{"formula": "P at the Σ5 (210)[001] symmetric tilt grain boundary of Rh (fcc)", "case": "solute concentration per unit boundary area: 1.24 nm⁻²", "xc": "PBEsol", "remark": "the same calculation in r2SCAN missed its lab check", "impurity segregation energy at its preferred segregation site, relative to its preferred site in bulk rhodium (negative if bound) [eV]": -1.90}